Computed values

We ran ωB97M-V/SMD//B3LYP-D4 with 12 explicit outer waters on aqueous [Pd(OH)(H2O)3]⁺ (square planar, singlet) and found that its average total IAO charge on the outer-sphere water molecules is 0.33 e.
When [Cu(OH)₂(H₂O)₃] (solvent: water) (square pyramidal, doublet) is calculated with ωB97M-V/SMD//B3LYP-D4 with 12 explicit outer waters, the average total IAO charge on the outer-sphere water molecules is -0.11 e.